Calculated properties

isolated neutral Co–Pt atom pair, head-on impact, CM-frame energies, lowest electronic state obtained by scalar-relativistic MP2 (remark: not checked against measurements; lacks spin-orbit coupling, which matters here; less sure, as one determinant describes the pair poorly) => distance of closest approach at 1 eV 1.759 Å, distance of closest approach at 3 eV 1.671 Å, distance of closest approach at 10 eV 1.513 Å
tetragonal Ba₂Bi (I4/mmm, #139), r2SCAN-relaxed structure by r2SCAN + Boltzmann transport with a constant mean free path (remark: not checked against measurements; without dispersion, so weakly bound layers or chains may lie too far apart) => Δρ⊥/ρ0 (orbital, averaged over three axes, Bλ = 100 T·nm) 4.9 %, Δρ⊥/ρ0 (orbital, averaged over three axes, Bλ = 1000 T·nm) 110 %, relative resistivity change from orbital motion in a longitudinal magnetic field, averaged over three axes at Bℓ = 100 T nm 2.8 %, relative resistivity change from orbital motion in a longitudinal magnetic field, averaged over three axes at Bℓ = 1000 T nm 31 %
defective WZ ZnO with an uncompensated vacancy fraction of 6.25% on the O sublattice, relaxed lattice, Zn₄₈O₄₅ simulation cell by DFT-r2SCAN (remark: not checked against measurements) => kt2 (electromechanical coupling) 6.4 %
the reaction SiHN(C(CH3)(NCH3))(CH3)* → SiN(C(CH3)(NCH3))(CH3)* + H* on Si-terminated NiSi2(111) by r2SCAN+rVV10//rev-vdW-DF2 (remark: the same calculation in rev-vdW-DF2 missed its lab check) => energy barrier for the surface reaction from the adsorbed initial state 0.46 eV
gas-phase addition pathway from MoO₂Br₂ + NH₃ to Mo(NH₂O)(OH)Br₂ by CCSD(T)//ωB97X-D3(BJ) (remark: not checked against measurements; part of the path wasn't followed, so the barrier may be higher; its basis overbinds saddles with such heavy atoms, so the barrier is probably too low) => TS enthalpy at 298 K vs. separated reactants (triplet path, step 2 of 2) 320.2 kJ mol⁻¹
the gas-phase reaction Co(Me-amd)2 → Co(Me-amd) + Me-amd, Me-amd: N,N'-dimethylacetamidinato by ωB97M-V//PBE0-D3(BJ) (remark: not checked against measurements; a ground state's spin is unsure) => bond-breaking enthalpy at 298 K 395.8 kJ mol⁻¹, reaction free energy at 298 K and 1 bar 342 kJ mol⁻¹, reaction free energy at 500 K and 1 bar 303 kJ mol⁻¹, reaction free energy at 700 K and 1 bar 264 kJ mol⁻¹
aqueous oxidation of the Si-As bond of Si(OH)3-AsH2 (a cluster model of arsenic-doped silicon) by H2O2, with 3 extra water molecules treated explicitly, 1 mol L⁻¹ etchant, oxidation via a multistep mechanism by B3LYP-D4/C-PCM (remark: this method missed its lab check) => ΔG(lower → upper point) at T = 25 °C using the barrier-determining pair from ωB97M-V 85.4 kJ mol⁻¹
bare Ir(111), Zr atom (in C9H17N2Zr; bonded to 2 N and 5 C, and to 3 Ir of the surface) of reacted ZrCp(NMe2)3 (split into C9H17N2Zr (on Ir) and C2H6N (on Ir)), coverage 0.98 per nm² by RPBE ΔSCF on r2SCAN+rVV10 geometries (remark: not checked against measurements; other products may be lower; less sure for a transition metal in a compound) => core-level Zr 3d5/2 binding-energy shift (relative to Zr bonded to 3 N and 5 C in gaseous ZrCp(NMe2)3, after adding the adsorbate-free surface's work function) 0.06 eV